Calculated properties

GGA-PBEsol predicts that AuAs [Imma, orthorhombic] (in the AuP lattice) has a mean nearest-neighbor separation of 2.310 Å and an average As-site bond length (4 nearest neighbors) of 2.330 Å.